## gaseous TiZr(C5H11NO2)3(C3H7O)2 (C5H11NO2 has SMILES CN(CC[O-])CC[O-], C3H7O has SMILES CCC[O-]), from the crystal with space group C2/c, 4 formula units per primitive cell, an ordered model of a disordered crystal
rev-vdW-DF2 results
magnitude of the molecular dipole: 3.19 D
mean bond length ⟨d(Ti–O)⟩: 1.944 Å
mean bond length ⟨d(Zr–O)⟩: 2.109 Å
mean bond length ⟨d(Ti–N)⟩: 2.389 Å
mean bond length ⟨d(Zr–N)⟩: 2.442 Å
mean bridged Ti-Zr distance: 3.470 Å

## In-Ga-Zn oxide (amorphous, 1:1:2 metal atomic ratio), In atom (neighbours O at 2.09, 2.09, 2.28 and 2.34 Å; nearest metal Zn at 3.00 Å; 1.6 Å from the defect) with the most spin in its sphere at an O vacancy with one H 4.7 Å away (charge 0; as H on metal; the missing O was bonded to 1 In and 2 Zn; the metals nearest to the vacant site are In at 1.6 Å, Zn at 2.2 Å, Zn at 2.4 Å, Zn at 3.1 Å and Ga at 3.4 Å)
LAK on r2SCAN geometries results
remark: not checked against measurements; a learned potential made the glass; it may ionize in a larger cell; the isotropic part lacks core polarization; this form is never the stable one in HSE06
¹¹⁵In Fermi contact hyperfine coupling: 3378 MHz
¹¹⁵In HFCC (smallest-magnitude principal component): 3297 MHz
principal ¹¹⁵In hyperfine coupling constant of intermediate magnitude: 3304 MHz
¹¹⁵In A-tensor principal value (largest by absolute value): 3533 MHz

## an extra Mo atom in amorphous Ta50Si20N30, relaxed from the largest voids, mean over sites
PBEsol on r2SCAN geometries results
remark: the same calculation in r2SCAN missed its lab check; a learned potential made the glass; the glass settled further at some sites; a lower path may be missing; an estimate, as the glass settled further at some sites; single hops understate the barrier to diffusion
E_sol at the saddle point of the easiest hop, referenced to bulk Mo: 2.24 eV

## diffusion of the pair of substitutional Mg and a vacancy on Ru sites in bulk CsCl-type RuAl
RPBE results
remark: not checked against measurements
migration energy barrier: 2.19 eV

## ZnInGaO4 (space group #160), P_O, site 3a, first coordination shell 3 × Ga, average site–Ga distance 1.91 Å
r2SCAN with HSE06 band edges results
remark: a further charge may be stable; this method missed its lab check
q_max (stable charge states): 7 e

## clean Ge(100)-p(2×2) surface with asymmetric dimers, surface Ge atom (bonded to 2 Ge, and to N of the adsorbate; 0.7 Å below the adsorbate-free surface's top heavy atom) beside reacted NH (inserted into a surface Ge-Ge bond), at a coverage of 0.78/nm²
r2SCAN on r2SCAN+rVV10 geometries results
remark: other products may be lower
initial-state Bader charge of Ge (no core hole): 0.63 e

## bare Al(111) substrate, ordered monolayer of the phosphonic acid C11H25O3P (R-PO(OH)2 → RPO3H* + ½ H2, R = undecyl), Γ = 3.63 molecules nm⁻², 1/cell
optB88-vdW on rev-vdW-DF2 geometries results
remark: not checked against measurements; a thicker slab binds a little more weakly
ΔE_rxn per molecule (vs uncoated surface + gas, negative if favourable): -3.87 eV

## the aqueous cleavage of the Ge-O bond of Ge(OH)3-OSiH3 (a cluster model of SiGe's oxide) by H3PO4, 6 further explicit waters, etchant at 1 mol/L, associative path
PBE0-D3(BJ)/SMD//B3LYP-D4 results
remark: this method missed its lab check
ΔG(separated reactants → reactant complex) at 25 °C: 17.1 kJ/mol
activation free energy from the separated reactants to the first transition state (Ge–O bond formation) at 25 °C: 45.7 kJ/mol
relative free energy ΔG of the adduct IM1 at 25 °C (separated reactants taken as zero): 28.0 kJ/mol
Gibbs free energy of the second transition state (H transfer) relative to the separated reactants at 25 °C: 40.6 kJ/mol
Gibbs free energy change from the separated reactants to the second intermediate, an adduct, at 25 °C: 39.9 kJ/mol
G(TS3, Ge-O breaking) − ΣG(isolated reactants) at 25 °C: 50.1 kJ/mol

## diamond cubic Si (space group Fd-3m), Se on Si's site next to Zn on Si's site, in its lowest form at each charge
HSE06 results
ΔE_f (q = +1, E_F = E_VBM) at a hydrostatic volume change ΔV/V_0 = -1.5%: 68 meV
ΔE_f (q = +1, E_F = E_VBM) at a hydrostatic volume change ΔV/V_0 = +1.5%: -70 meV
E_f(ε) − E_f(0) for charge state q = +1 with E_F at the VBM, biaxial strain ε = -2% in the (001) plane, most favorable orientation: 103 meV
E_form(ε = -1%) − E_form(ε = 0), uniaxial σ ∥ [110], q = +1, E_F = E_V, lowest-energy orientation: 42 meV
E_form(ε = +1%) − E_form(ε = 0), uniaxial σ ∥ [110], q = +1, E_F = E_V, lowest-energy orientation: -20 meV

## N_O near the a-Al2O3/a-In3GaZn2O8 interface, 0.1 Å deep in a-In3GaZn2O8, measured from interface 1
TASK results
remark: one site in one model; a metastable level in HSE06; the glass itself may hold the carrier; the same calculation in HSE06 missed its lab check
(+1/0) charge transition level above the VBM of amorphous In3GaZn2O8: 0.40 eV
(0/-1) charge transition level above the VBM of amorphous In3GaZn2O8: 0.70 eV

## solid Ga(C14H23N2O2)(Me)2 (C14H23N2O2 has SMILES CC(C1=NC(C(C)C)CO1)=C1[N-]C(C(C)C)CO1), molecular crystal (space group P212121, 8 formula units/primitive cell), hypothetical packing transplanted from the Al analogue
rev-vdW-DF2 results
remark: this method missed its lab check on differences between like compounds; this functional's sublimation energies depend on the pseudopotentials
E_sub (no ZPE or thermal corrections): 118.2 kJ/mol
heat of sublimation at 298 K (approximated as static energy − 2RT): 113.2 kJ/mol
energy cost of breaking up the lattice into free molecules without geometry relaxation: 121.9 kJ/mol
monomer relaxation energy E(optimized) − E(crystal geometry): -3.7 kJ/mol

## an O vacancy near the interface of amorphous HfO2 on amorphous In2O3, 1.0 Å into the amorphous HfO2 from interface 1, at a site bonded to 3 Hf + 1 In
HSE06 results
remark: one site in one model; one charge is only metastable; not converged with the cell's size; this method missed its lab check; includes rebonding
Franck–Condon (vertical) transition level from charge 0 to +1, above E_v of a-In2O3: 1.12 eV
relaxation energy after the vertical transition from charge 0 to +1: 1.77 eV
mass-weighted displacement ΔQ between charge states +1 and 0: 17.9 amu^½ Å

## Si-site vacancy close to the interface of a HfO2/SiO2 bilayer on Si(110), on the Si side, 6.5 Å from interface 1 (SiO2 on the top (110) face of Si), site with 4 Si nearest neighbors
HSE06 results
remark: one site in one model; this method missed its lab check
isotropic part of the 29Si hyperfine tensor at the atom with the largest spin, charge state -1: -352.3 MHz

## alpha-quartz SiO2 (space group P3221), C on O's site next to interstitial Na, charge 0, spin 1/2, about C1 symmetry, nucleus: Na with 4 O at 2.07 to 2.34 Å, part of the defect, 4.84 Å from the atom with the most spin
DD-PBE0 on HSE06 geometries results
remark: the isotropic part lacks core polarization
²³Na isotropic hyperfine coupling constant: -0.16 MHz
²³Na axial hyperfine parameter b (with A∥ = a + 2b): 0.16 MHz

## O2 on Ir(111) with 1.9 hfac nm⁻² preadsorbed, 1.61 nm² cell, hfac: hexafluoroacetylacetonate
optB88-vdW//rev-vdW-DF2 results
remark: the same calculation in rev-vdW-DF2 missed its lab check on clean surfaces; the clean surface's cell may differ in width
coverage-induced change in adsorption energy from the clean surface (positive if weaker): 0.19 eV

## coherent periodic TiO2/HfO2 multilayer in the anatase structure with (001)-oriented layers, layering 5/1 (cation planes), σ = 0, SG C2221, ideal anatase cell axes ordered a ≤ b
LDA results
remark: not checked against measurements; functionals disagree on whether it's polar
formal-charge ionic polarization: 0.0 μC/cm²

## reaction Al(CH3)2(Cp)* → Al(CH3)2* + (Cp)* on Al/Cu-terminated θ-CuAl2(101)
harmonic transition-state theory on optB88-vdW//rev-vdW-DF2 results
remark: the same calculation in rev-vdW-DF2 missed its lab check on barriers
log10 of the forward rate constant in s⁻¹ at 200 °C: 9.3
log10 of the forward rate constant in s⁻¹ at 300 °C: 10.0
log10 of the forward rate constant in s⁻¹ at 400 °C: 10.5
300 °C reverse rate constant per site at unit coverages, log10(k/s⁻¹): 8.5
log10 of the reactive sticking coefficient at 300 °C: 0.0

## a free-standing (101) film of 6 cation layers cut from tetragonal (P42/nmc) ZrO2, indexed on a 3.6 × 3.6 × 5.2 Å cell, bare, doped with 2 In for Zr and 1 O vacancy per 45 Å² cell, dopants in the outermost cation layer
r2SCAN on r2SCAN+rVV10 geometries results
remark: the same calculation in r2SCAN+rVV10 missed its lab check; the doped film is only metastable with the dopants in the middle; includes a rearrangement of a face with the dopants in the middle
In segregation energy relative to the film centre, negative when favourable: -0.568 eV per In

## a single Al adatom on Au(111) under 1.5% of biaxial tension
RPBE results
remark: not checked against measurements; the adatom is metastable, as it's lower once it enters or rearranges the surface
lowest hopping diffusion barrier: 0.088 eV
E_exch, barrier for swapping with a top-layer atom: 0.034 eV

## the reaction CCHC* → CHC* + C* on Rh(111) precovered with 4.0 C per nm², 1.01 nm² cell
optB88-vdW//rev-vdW-DF2 results
remark: not checked against measurements; the layer rearranges into a higher form than its reference, and a lower one may exist
Δ_rE for separately adsorbed species: 0.60 eV

## TiN(111), with a full layer of O in the places of the next N, and H on one O in three, band of the antisymmetric Si-C stretch of CH3 bonded to Si (mixed with the rock of CH3 bonded to Si; 2 modes per cell) at the reacting site after the step O-H* + SiMe3(NMe2) → O-SiMe3* + HNMe2, 0.9 nm² cell
r2SCAN+rVV10 results
remark: an idealized termination; the product may have lower forms
average length of the stretching bonds: 1.861 Å
longitudinal Cartesian force constant between the bonded atoms: 14.9 eV/Å²
relative contribution of the named vibration to the band: 54 %

## 4H-SiC (space group P63mc), Be on Si's site next to Ti on Si's site, 4H polytype, charge -2, on the Si site with 4 C at 1.89 to 1.90 Å and the Si site with 4 C at 1.88 to 1.89 Å, atom: Ti with 4 C at 1.93 to 2.09 Å, part of the defect
r2SCAN ΔSCF results
remark: such values missed their lab check, which had only other elements
Ti 2p XPS chemical shift vs. Ti on the Si site (q = 0): -1.08 eV
initial-state component of the Ti 2p XPS chemical shift, referenced to titanium substituting for silicon in the 0 charge state: -1.08 eV
Ti 2p XPS shift due to final-state effects (referenced to titanium substituting for silicon in the 0 charge state): 0.00 eV

## hexagonal La2O3 (space group #164), Cr_La, total magnetic moment 4 μB for q = -1 and 5 μB for q = -2, metastable configuration at q = -1
HSE06 results
remark: one charge is never the lowest (negative U); the spin is unsure; the host also self-traps holes; such energies were too low in their lab check
E_em^vert (h⁺ capture, initial q = -2): 2.81 eV

## adsorbed SiCl2N(CH3)2 on Sc–Si-terminated ScSi(010) (lattice constants ordered c < a < b)
r2SCAN+rVV10//rev-vdW-DF2 results
remark: the same calculation in rev-vdW-DF2 missed its lab check; some starts fell apart, so it may be short-lived
formation energy relative to CH4(g), NH3(g), SiH4(g), HCl(g) and H2(g): -2.33 eV

## interstitial H near the interface of SiO2 on relaxed Si0.25Ge0.75(001), 0.6 Å into the Si0.25Ge0.75 from interface 2, bonded to 2 Si at charge +1, bonded to 1 Si at charge -1, Fermi level at the VBM of Si0.25Ge0.75, against H2 molecules
HSE06 results
remark: one site in one model; not checked against measurements
ΔE_f, charge state +1: 0.90 eV

## amorphous La2Si2O7, reaction La-O + CH3OH → La-OCH3 + H-O of one molecule with one La-O bond, at one 2.74 Å bond picked as typical, with the attacked La bonded to 7 O, and the leaving O to 4 La at angles of 94°, 105° and 133° to the bond, with the molecule beside it, before it reacts
r2SCAN+rVV10 results
remark: a learned potential made the glass; other bonds change too
Bader atomic charge Q of the attacked lanthanum centre: 2.24 e
atoms-in-molecules (AIM) net charge of the leaving oxygen: -1.32 e
net atomic charge of the molecule's O from Bader analysis: -1.25 e
Bader charge on the transferred H atom: 0.62 e

## amorphous GaZnO_x (Ga/Zn = 1/5), Zn atom (bonded to 4 O; 3.18 Å from the defect) at an O vacancy holding one H (charge +1; as H on metal; the missing O was bonded to 2 Ga and 1 Zn; nearest metals Ga at 1.9 Å, Ga at 2.0 Å, Zn at 2.6 Å, Zn at 3.0 Å and Zn at 3.4 Å)
LAK on r2SCAN geometries results
remark: such values missed their lab check; a learned potential made the glass
C_Q(⁶⁷Zn): -11.3 MHz

## diamond (C), Hf_C, charge -1, spin 1/2, about D2d symmetry, nucleus: C with 4 C at 1.54 to 1.57 Å, 2.96 Å from the atom with the most spin, mean of 8 alike
DD-PBE0 on HSE06 geometries results
A_iso(¹³C): 9.50 MHz
anisotropic ¹³C HFC A_aniso (A∥ = A_iso + 2A_aniso): 0.33 MHz
local spin population from Voronoi analysis: 0.010 electrons

## cleavage of AlH(CH3)2* into Al(CH3)2* and H* on the (110) face of Al/Ni-terminated NiAl predosed with 1.2 iPr-dad per square nanometre, 1.64 nm² cell, iPr-dad: 1,4-diisopropyl-1,4-diazabutadiene
optB88-vdW//rev-vdW-DF2 results
remark: this method puts whole depositions too far uphill
Δ_rE for separately adsorbed species: -0.07 eV

## amorphous InGaO_x (In/Ga = 1/5), Ga atom (bonded to 4 O; 3.95 Å from the defect) at an O vacancy (charge +2; the missing O was bonded to 1 In and 2 Ga; nearest metals Ga at 1.7 Å, Ga at 2.3 Å, In at 2.5 Å, Ga at 3.0 Å and Ga at 3.2 Å)
r²SCAN results
remark: such values missed their lab check; a learned potential made the glass
gallium-71 quadrupolar coupling C_Q: 9.3 MHz
η (EFG): 0.78

## In-Ga-Zn oxide (amorphous, 2:1:3 metal atomic ratio), Zn atom (bonded to 4 O; 2.91 Å from the defect) at an O vacancy holding one H (charge +1; as H on metal; the missing O was bonded to 2 In and 2 Zn; nearest metals Zn at 2.0 Å, In at 2.3 Å, In at 2.3 Å, Zn at 3.0 Å and Zn at 3.1 Å)
HSE06 on r2SCAN geometries results
remark: such values missed their lab check; a learned potential made the glass
C_Q(⁶⁷Zn): 18.9 MHz

## monoclinic HfO2, Nb_Hf–Ba_Hf complex, charge -2, spin 1/2, about C1 symmetry, nucleus: Hf with 7 O at 2.05 to 2.23 Å, 3.37 Å from the atom with the most spin
PBEsol on HSE06 geometries results
remark: hardly checked against measurements for such a metal; the isotropic part lacks core polarization
¹⁷⁷Hf isotropic hyperfine parameter a_iso: 20.1 MHz
¹⁷⁷Hf anisotropic hyperfine parameter b (A∥ = a + 2b): 0.41 MHz